First-principles data

We ran harmonic transition-state theory on rev-vdW-DF2 on AlCl + H → Al + HCl (all species adsorbed on W(110)) (remark: this method missed its lab check on barriers) and found that its log10 of the forward rate coefficient in s⁻¹ per surface site at 200 °C, for unit coverages of the reactants is -10.8, its log10 of the forward rate coefficient in s⁻¹ per surface site at 300 °C, for unit coverages of the reactants is -6.6, its log10 of the forward rate coefficient in s⁻¹ per surface site at 400 °C, for unit coverages of the reactants is -3.6 and its log10 of the reverse rate constant in s⁻¹ at 300 °C, per site at unit coverages is 12.1.